Task: estimate the DFT (PBEsol) result for Be4FeGe [F-43m].
Answer: aggregate compressional wave velocity V_P 7.301 km/s, transverse elastic wave velocity in the polycrystal 4.213 km/s and Debye temperature (elastic) 677.4 K

Task: estimate the DFT (r2SCAN) result for Ti2InN [R3m].
Answer: electronic DOS in a window of about ±0.2 eV centered on the Fermi energy 0.551 states/eV per atom and mean Fermi speed 2.901 10⁵ m/s

Task: estimate the OFR2 result for V2C [Pnma].
Answer: enthalpy of formation -0.59 eV per atom
As measured, V2C (phase not stated) has a formation enthalpy of -147.5 kJ/mol, or -0.5096 eV/atom (298 K).

Task: estimate the DFT-LDA result for Co7Pt [Fm-3m] (+2% biaxial strain in the (001) plane).
Answer: total magnetic moment per atom 1.46 μB/atom

Task: estimate the DFT (PBEsol) result for Ti2Ni3 [Cmcm].
Answer: enthalpy of formation -0.44 eV per atom

Task: estimate the DFT (r2SCAN) result for MgCdRh8Zn4Si2 [I4/mmm].
Answer: elastic constant C33 263.5 GPa, elastic constant C44 102.4 GPa, Hill-averaged Poisson ratio 0.298, aggregate compressional wave velocity V_P 5.648 km/s, transverse elastic wave velocity in the polycrystal 3.028 km/s and Debye temperature (elastic) 422.1 K

Task: estimate the EV93 result for C18H8B2N4O4 [P-1] (at 2 GPa) (remark: doubtful).
Answer: orientationally averaged effective hole mass (harmonic average) 0.993 m0

Task: estimate the LMBJ result for tellurium(VI) oxide [Ama2] (remark: doubtful).
Answer: orientationally averaged effective hole mass (harmonic average) 3.284 m0